Simulation summary

(CO2)(TeF6) in P2/m by r2SCAN+rVV10 => magnetic moment 0.00 Bohr magnetons per atom
NaAlS₂ in I4̄2d by DFT (r2SCAN) => magnetic moment 0.00 Bohr magnetons per atom
Mo6O17 in P-3m1 by r2SCAN+rVV10 => magnetic moment 0.00 Bohr magnetons per atom
NaGdI₄ in P2/m by DFT (r2SCAN) => magnetic moment 0.00 Bohr magnetons per atom
LiPr₄AgO₈ in Cmmm by DFT (r2SCAN) (remark: 4f moments left out) => magnetic moment 0.00 Bohr magnetons per atom
Ge₉Se₁₆F₄ in P1 by r2SCAN+rVV10 => magnetic moment 0.00 Bohr magnetons per atom
FeAg₆Al₂ in I4/mmm by DFT (r2SCAN) => magnetic moment 0.00 Bohr magnetons per atom
GeAs (germanium arsenide) in R3̄ by DFT (r2SCAN) => magnetic moment 0.00 Bohr magnetons per atom
orthorhombic silver thiogallate by HSE06+D3 => magnetic moment 0.00 Bohr magnetons per atom
Ca3SiF10 in C2/m by DFT (r2SCAN) => magnetic moment 0.00 Bohr magnetons per atom
ScSeS in P21/c by DFT (r2SCAN) => magnetic moment 0.00 Bohr magnetons per atom
SrCaBN2Cl in Pnma by DFT (r2SCAN) => magnetic moment 0.00 Bohr magnetons per atom